DFT results

Compound; Symmetry; Case; Method; Remark; Result
Mg6SeTe5; R3, No. 146; -; MACE-MPA-0+D3(BJ) (machine-learned potential); -; K0 42 GPa
HfNb2Mo3; Amm2; -; PBEsol; -; "polycrystalline longitudinal sound velocity 5.246 km s⁻¹; vt (polycrystal) 2.537 km s⁻¹; elastic Debye temperature θD 331.5 K"
Hf2W3Mn; R-3m, No. 166; -; PBEsol; -; "elastic stiffness c33 332.6 GPa; elastic stiffness c44 80.75 GPa; isotropic Poisson ratio (VRH) 0.327; polycrystalline longitudinal sound velocity 4.710 km s⁻¹; vt (polycrystal) 2.390 km s⁻¹; elastic Debye temperature θD 311.4 K"
Rb2MoO2S2; C2/c, No. 15; -; r2SCAN; without LO-TO splitting; highest phonon wavenumber at q = 0 (without LO–TO splitting) 884 cm-1
InGa3Al2As6; P3m1; -; r2SCAN; -; ΔEf -0.48 eV/atom
K2Pd3Te4; Fmmm, No. 69; -; PET-OMAD-S (machine-learned potential); -; K0 21 GPa
Rb2LiIrBr6; P-3m1, No. 164; ε_biax = +1.2% in the (11-20) plane; r2SCAN; without LO-TO splitting; highest phonon wavenumber at q = 0 (without LO–TO splitting) 264 cm-1
Ca4Cu3AuGa2; Cm, No. 8; -; PET-OMat-S (machine-learned potential); -; "Voigt–Reuss–Hill shear modulus 20.27 GPa; isotropic Young's modulus in the Voigt–Reuss–Hill (VRH) scheme 53.67 GPa; largest normal-mode wavenumber at the simulation cell's Brillouin-zone center 200.4 cm-1; mixing energy relative to Ca2Cu2Ga and Ca2Au2Ga in the Immm structure -2.501 meV atom⁻¹; isotropic Poisson ratio (VRH) 0.324; polycrystalline longitudinal sound velocity 3.842 km s⁻¹"
Ba2CaB2Se6; C2/m, No. 12; -; PBEsol; -; ΔEf -1.14 eV/atom
WPtAgAl; F-43m, No. 216; -; BLYP; -; "electronic density of states near the Fermi level (within about 0.2 eV) 1.280 states/eV per atom; average Fermi velocity 1.828 10⁵ m/s"
CaPb2WO6; C2/m, No. 12; -; PBEsol; -; "mean electronic dielectric constant ε∞ 6.459; zero-frequency electronic refractive index (directional average) 2.542"
CsRbAu2H6; I-4m2, No. 119; -; r2SCAN; -; "hole effective mass mh* harmonically averaged over directions 0.529 m_e; largest normal-mode wavenumber at the simulation cell's Brillouin-zone center 2022 cm-1; mixing energy relative to CsAuH3 and RbAuH3 in the I4/mmm structure 4.792 meV atom⁻¹"